orthorhombic SrIrO3
functional: DFT (r2SCAN)
elastic constant (C44): 57.1 GPa
elastic constant (C55): 90.9 GPa
elastic constant (C66): 67.3 GPa

NaPb2ScCl8 (P2/m)
functional: r²SCAN shifted to the HSE06 gap+SOC
onset of direct absorption at 1 per μm: 4.13 eV
computed onset above band gap: 0.13 eV
onset of direct absorption at 10 per μm: 4.36 eV
direct absorption at 589 nm: 0.00 per μm
efficiency of an ideal solar cell 0.5 μm thick by direct absorption: 0.0 %

SrZn3(CO3)4 (R32)
functional: hybrid DFT (HSE06)
computed band gap: 5.97 eV

MgTeF6 (R-3)
functional: r²SCAN shifted to the HSE06 gap
refractive index at long wavelengths: 1.62
electronic permittivity: 2.62
refractive index at 589 nm: 1.65
birefringence at long wavelengths: 0.000
birefringence at 589 nm: 0.000
Abbe number: 31

CrZrSnO6 (P42nm)
functional: r²SCAN+U
nearest neighbours (Cr–O): 1.90 Å
nearest neighbours (Sn–O): 2.04 Å
nearest neighbours (Zr–O): 2.07 Å

MnVO4·H2O (C2/c)
functional: r²SCAN+U
electrons per atom (filled shells, Mn 3d): 4.8
band centre from the valence band top (filled shells, Mn 3d): -3.12 eV
electrons per atom (filled shells, V 3d): 2.9
band centre from the valence band top (filled shells, V 3d): -3.43 eV
electrons per atom (filled shells, O 2p): 4.9
band centre from the valence band top (filled shells, O 2p): -2.84 eV

W3Mn (Pm-3n)
functional: DFT (r2SCAN)
states at the Fermi level: 0.69 per eV per atom

SrPd2Al2 (I4/mmm)
functional: DFT (r2SCAN)
formation energy: -0.75 eV per atom

LaMoGe3 (P63/mmc)
functional: DFT (r2SCAN)
shear modulus: 75.6 GPa
Young's modulus: 186 GPa
Poisson ratio: 0.23
density: 7.57 g/cm³
hydrostatic bulk modulus: 116 GPa
universal anisotropy index: 0.02

ScTiSe3 (C2/m)
functional: DFT (r2SCAN)
states at the Fermi level: 0.17 per eV per atom

Mn3FeCr2(PO4)6 (P1)
functional: r²SCAN+U
mean electron effective mass: 2.40 electron masses

Sr2LaAu2 (P4/mbm)
functional: DFT (r2SCAN)
field gradient Vzz (Sr): -3.80 ×10²¹ V/m²
field gradient's asymmetry (Sr): 0.84
quadrupole coupling size (Sr): 28.1 MHz
highest NQR line (Sr): 4.40 MHz
field gradient Vzz (La): 5.38 ×10²¹ V/m²
field gradient's asymmetry (La): 0.00

RbMgPuCl6 (P-31c)
functional: r²SCAN+rVV10
volume: 31.2 Å³ per atom

Am2Zr7O16 (R-3)
functional: DFT (r2SCAN)
electron mass (in the ab plane): 0.86 m_e
electron mass (along c): 14 m_e

Ta2Ru3In (P4/mmm)
functional: DFT (r2SCAN)
colour CIELAB (L*): 77
colour CIELAB (a*): -1
colour CIELAB (b*): -1
colour CIELAB (C*): 2

Zr4InAlC2 (P-6m2)
functional: DFT (r2SCAN)
permittivity at 633 nm (ε1): 2.9
permittivity at 633 nm (ε2): 17